1. near-interfacial V_O in an amorphous HfO2/In2O3 bilayer, both layers amorphous, distance from interface 1 into the amorphous In2O3: 0.6 Å: DFT-HSE06 (remark: one site in one model; one charge is only metastable; the glass itself may hold the carrier; a lower structure may be missing; this method missed its lab check) +2/+1 CTL referenced to the VBM of amorphous In2O3 2.83 eV, +2/0 CTL referenced to the VBM of amorphous In2O3 2.36 eV